r2SCAN ΔSCF run on amorphous mixed oxide of indium, gallium and zinc in the atomic proportions 2:1:3, In atom (with a share of the trapped electrons; neighbours O at 2.14, 2.16, 2.22 and 2.56 Å; nearest metal Zn at 2.81 Å; 1.44 Å from the defect) at an O vacancy (charge 0; the missing O was bonded to 1 In and 3 Zn; nearest metals In at 1.4 Å, Zn at 1.9 Å, Zn at 2.0 Å, Zn at 2.2 Å and Zn at 3.2 Å) (remark: not checked against measurements; a learned potential made the glass) finished: ΔE_B(In 3d) with respect to the pristine-film In average = -0.11 eV